First-principles data

1. gas-phase reaction SnMeF3 → SnMeF2 + F: PBE0-D3(BJ) r(Sn-F), leaving ligand, reactant geometry 1.900 angstrom, cumulative Wiberg-Mayer bond order of the leaving ligand to the remaining fragment 0.62, relaxed force constant of the dissociating bond 399 N/m, q_Bader(leaving ligand) in the reactant -0.72 e, vertical electronic dissociation energy (unrelaxed fragments) 484 kJ mol⁻¹